Simulation summary

ZnAl3 (Pm-3m), (210) surface by r2SCAN => work function 4.28 eV
Ni2Pt3Ag2 (I4/mmm), (001) facet by r2SCAN => work function 4.47 eV
AgBi2Te4 (C2/m), (401) facet by r2SCAN+rVV10 => work function 4.69 eV
Ba3SiO4 (I4/mcm), (112) facet by r2SCAN => work function 2.37 eV
HfNi2Pt (P4/mmm), (212) facet, non-spin-polarized by r2SCAN => work function 4.31 eV
cubic antiperovskite Ca3SiO, (110) facet by PBEsol => work function 1.82 eV
Nb6O (C2/m), (111) facet by r2SCAN => work function 3.52 eV
CoNiSi2 (Pmn2_1), (100) facet by r2SCAN => work function 4.69 eV
MnP-type nickel monogermanide, (011) facet, non-spin-polarized by r2SCAN => work function 4.74 eV
Rh5Bi8 (P-1), (100) facet by r2SCAN+rVV10 => work function 4.09 eV
orthorhombic Pt3Si, (021) facet by r2SCAN => work function 5.30 eV
Pt3Ga2GeSi3 (Pcca), (121) surface by r2SCAN => work function 4.56 eV
WSi2 (tungsten silicide) (C2/c), (041) facet by r2SCAN => work function 4.96 eV; vs expt.: WSi2 (I4/mmm): work function 4.62 eV
Hf3Ta2Si3N (P6_3/mcm), (21-30) facet by r2SCAN => work function 4.54 eV
RhTc2O6 (P-31m), (11-20) facet by r2SCAN => work function 5.23 eV
PbSiC2 (P3m1), (11-20) surface by r2SCAN => work function 4.83 eV